Simulation summary

formula & functional & remark & atomic adsorption energy at the ascending step edge, relative to the free atom (negative if bound) [eV] \\
\hline
lone rhodium adatom at a B step on Rh(111) whose edge has germanium in every second site & RPBE & the same calculation in r2SCAN+rVV10 missed its lab check on metal adatoms; the adatom is metastable, as it's lower once it enters or rearranges the surface; the added element's arrangement is assumed & -4.386 \\
lone iridium adatom at a B step on Ir(111) whose edge has germanium in every second site & RPBE & the same calculation in r2SCAN+rVV10 missed its lab check on metal adatoms; the adatom is metastable, as it's lower once it enters or rearranges the surface; the added element's arrangement is assumed & -5.567 \\
a single Al adatom at an A step (with a square microfacet), with Mn in every second site of its edge, of Al(111) & DFT-PBEsol & the same calculation in r2SCAN+rVV10 missed its lab check on metal adatoms; the adatom is partly embedded, or the surface buckles under it; the added element's arrangement is assumed & -4.051 \\
individual W adatom at the Pt(111) B-step with triangular microfacets & RPBE & the same calculation in r2SCAN+rVV10 missed its lab check on metal adatoms; the adatom is metastable, as it's lower once it enters or rearranges the surface; the program warned about an electronic state & -6.836 \\
lone copper adatom at a B step on Cu(111) whose edge has ruthenium in every second site & DFT-PBEsol & the same calculation in r2SCAN+rVV10 missed its lab check on metal adatoms; the added element's arrangement is assumed & -3.950 \\
single adatom of Ni at a step of type A (square microfacet) on Ru(0001) & DFT-PBEsol & the same calculation in r2SCAN+rVV10 missed its lab check on metal adatoms & -5.661 \\
single Mg adatom at a close-packed step of Mo(110) & r²SCAN+rVV10 & this method missed its lab check on metal adatoms; the slab's magnetism may be an artefact & -2.878 \\
single Ir adatom at a close-packed step of W(110) & DFT-PBEsol & the same calculation in r2SCAN+rVV10 missed its lab check on metal adatoms & -8.743 \\